Task: estimate the DFT (PBEsol) result for Sn4ZnMgO10 (space group Amm2) (+2% biaxial strain parallel to (001), zero out-of-plane strain).
Answer: strain energy 9.550 meV atom⁻¹ and mean biaxial stress (tension positive) 5.941 GPa

Task: estimate the PBEsol+U result for manganese monoselenide (space group R-3m) (-2% equibiaxial strain in (0001)) (remark: doubtful: it includes the strain energy of another functional's geometry).
Answer: strain energy 11.44 meV atom⁻¹

Task: estimate the PET-OMat-S (machine-learned potential) result for CoVSi (space group F-43m) (+3% biaxial strain parallel to (001), zero out-of-plane strain).
Answer: strain energy 30.10 meV atom⁻¹ and mean biaxial stress (tension positive) 11.37 GPa

Q: What does DFT (PBE) give for ordered Ga1.5Al0.5O3 (space group Cm) (-0.75% [001] uniaxial strain)?
A: The strain energy is 0.446 meV atom⁻¹ and the σ (uniaxial, tension positive) is -1.732 GPa.